DFT results

GaNb4C2S (P-6m2) by DFT (r2SCAN) → shear modulus 110 GPa, elastic modulus 277 GPa, Poisson's ratio (μ) 0.26, mass density 7.31 g/cm³, incompressibility K 191 GPa, A_U 0.43
NbTa3Li4O12 (R3) by DFT (r2SCAN) → shear modulus 85.7 GPa, elastic modulus 211 GPa, Poisson's ratio (μ) 0.23, mass density 6.75 g/cm³, incompressibility K 128 GPa, A_U 0.03
In3Fe2Y12 (I4/mmm) by DFT (r2SCAN) → shear modulus 32.2 GPa, elastic modulus 79.5 GPa, Poisson's ratio (μ) 0.23, mass density 5.27 g/cm³, incompressibility K 49.9 GPa, A_U 0.20
Ni2MgCa2 (Immm) by DFT (r2SCAN) → shear modulus 26.4 GPa, elastic modulus 67.4 GPa, Poisson's ratio (μ) 0.28, mass density 3.53 g/cm³, incompressibility K 50.0 GPa, A_U 0.42